Computed values

Within r²SCAN+rVV10 on r²SCAN geometries, the recoil ejection of SiF from the surface of Si(111), with one Cl on each top Si atom, then modified (Cl replaced by F: 7.8 per nm²) (kick along the outward normal to the group SiF as a whole, which has 3 Si-Si bonds to the surface and whose Si lies 1.61 Å below the highest atom, 1.15 nm² cell at 0 K) (remark: the same calculation in r2SCAN missed its lab check on differences between elements' cohesive energies) is found to have a frozen-atom removal energy (to take neutral SiF far away with every atom frozen) of 6.26 eV.
Within r2SCAN, the recoil ejection of Cl from the surface of Cl-modified TiN(100) (5.6 Cl nm⁻² added to the bare surface) (PKA: outermost Cl with 1 Cl–Ti bond to the surface, direction: outward normal, cell: 0.71 nm², temperature: 0 K) (remark: not checked against measurements) is found to have a frozen-atom removal energy (to take neutral Cl far away with every atom frozen) of 4.24 eV.
The recoil ejection of H from the surface of (0001) face of β-Si3N4 with 6.0 × 10¹⁴ OH/cm² and 6.0 × 10¹⁴ NH/cm² (PKA: H with 1 H–O bond to the surface, depth from topmost atom: 0.07 Å, direction: outward normal, cell: 1.50 nm², temperature: 0 K) was studied in HSE06 on r²SCAN geometries (remark: not checked against measurements), where its frozen-atom removal energy (to take neutral H far away with every atom frozen) equals 5.28 eV.
The recoil ejection of Cl from the surface of initially bare monoclinic HfO2(-111), then modified (added HCl: 3.1 per nm²) (PKA: outermost Cl with 1 Cl–Hf bond to the surface, direction: outward normal, cell: 1.31 nm², temperature: 0 K) was studied in PBEsol on r²SCAN geometries (remark: not checked against measurements), where its frozen-atom removal energy (to take neutral Cl far away with every atom frozen) equals 5.70 eV.
The recoil ejection of O from the surface of α-cristobalite SiO2(101) with 4.9 Cl per nm² (kick along the outward normal to the O atom, which has 2 O-Si bonds to the surface and lies 1.87 Å below the highest atom, 1.63 nm² cell at 0 K) was studied in HSE06 on r²SCAN geometries (remark: not checked against measurements), where its frozen-atom removal energy (to take neutral O far away with every atom frozen) equals 9.16 eV.
The recoil ejection of Ge from the surface of Si0.5Ge0.5(100)-p(2×2) (clean, buckled dimers) (kick along the outward normal to the Ge atom, which has 1 Ge-Ge and 2 Ge-Si bonds to the surface and lies 0.01 Å below the highest atom, 1.22 nm² cell at 0 K) was studied in RPBE on r²SCAN geometries (remark: not checked against measurements), where its frozen-atom removal energy (to take neutral Ge far away with every atom frozen) equals 4.95 eV.